* InSbSe3, sheet, on the lattice of BiSbSe3: DFT (PBEsol) (remark: doubtful) conduction band minimum below the vacuum level 4.8 eV